Simulation summary

We ran PBEsol on Sr<sub>2</sub>Au<sub>3</sub>Ga<sub>4</sub>Sb (#21) (remark: doubtful: the k-mesh, or the interpolation on it, may be too coarse) and found that its lattice parameter a is 6.281 Å and its unit-cell parameter b is 6.329 Å.